Calculations on a free pair of neutral beryllium and potassium atoms (lowest electronic state found, classical scattering by the repulsive part of the potential, K striking Be at rest, by laboratory energy) with scalar-relativistic r2SCAN (remark: not checked against measurements) yield an elastic stopping cross section at 534 eV of 325 eV Å², an elastic stopping cross section at 1602 eV of 447 eV Å², an elastic stopping cross section at 5338 eV of 566 eV Å² and an elastic stopping cross section at 16015 eV of 599 eV Å².
Calculations on C substituting for Al in CuAu-ordered GaAlAs2 (an ordered alloy) with hybrid DFT (HSE06) (remark: a charge may not be stable; this method missed its lab check on levels) yield a ZPL (h⁺ capture at q = 0) of 1.38 eV, a structural relaxation energy after a defect of charge 0 captures a hole of 0.18 eV, an avg. phonon energy (h⁺ capture at q = 0) of 29 meV, a lower bound on the Huang–Rhys factor S for hole capture in charge state 0 of 6.1, a classical barrier for nonradiative hole capture in charge state 0 of 1.98 eV and a photoluminescence peak energy for radiative recombination of a valence-band hole with the defect in charge state 0 of 1.20 eV.
Calculations on an O atom (bonded to 1 In and 2 Ga; 3.32 Å from the defect) at an O vacancy (charge 0; the missing O was bonded to 3 In and 1 Ga; nearest metals In at 1.4 Å, Ga at 2.1 Å, In at 2.3 Å, In at 2.6 Å and Zn at 3.3 Å) in amorphous oxide with a metal composition of In:Ga:Zn = 3:2:1 with HSE06 on r2SCAN geometries (remark: such values missed their lab check; a learned potential made the glass; it may ionize in a larger cell) yield a nuclear quadrupole coupling constant C_Q of ¹⁷O of 6.17 MHz.
With hybrid DFT (HSE06), we obtain for an O vacancy near the interface of SiO2 on the polar faces of 4H-SiC (3.8 Å into the amorphous SiO2 from interface 2, the C face, (000-1), of 4H-SiC against SiO2, at a site bonded to 2 Si) (remark: one site in one model; a metastable level; this method missed its lab check; includes rebonding) a mass-weighted distortion ΔQ (+2/+1) of 7.8 amu^½ Å.